Formula & System & Functional & Remark & E_vac − EF [eV] \\
\hline
Al3CuRu2 & (010) surface slab, parent-cubic {110} orientation, thickness of about 12 Å, with replacement of the outermost ruthenium by cobalt & hybrid DFT (HSE06) & doubtful & 4.69 \\